Co8Si [I4/mmm] by r²SCAN -> largest site-resolved magnetic moment 1.85 Bohr magnetons, net magnetization 1.65 T, abs(P(E$_{F}$)) 50 %, energy of the lowest non-ferromagnetic order relative to the ferromagnetic state 130 meV per magnetic atom